Compound	Space group	Case	Theory	Remark	Result
AuAl2	Fm-3m	randomly placed Al atoms on Au sites, 5.8 per 100 lattice sites, or 17% of the Au sites	DFT (PBEsol)	-	root-mean-square displacement of the atoms from their lattice sites 0.04 Å; largest principal strain against the perfect crystal at equal volume (in any cell, uncertain by up to 2 points) 0.4 %
the reaction SiCl3N(C(CH3)(NCH(CH3)2))(CH(CH3)2)* → SiCl2N(C(CH3)(NCH(CH3)2))(CH(CH3)2)* + Cl* on Si-terminated CoSi2(111)	-	-	harmonic transition-state theory on RPBE//rev-vdW-DF2	a lower, chelated state may have been missed; the reactant is unbound in this method, so this means little	log10 of the forward rate constant in s⁻¹ (200 °C) -3.6; log10 of the forward rate constant in s⁻¹ (300 °C) -0.8; log10 of the forward rate constant in s⁻¹ (400 °C) 1.2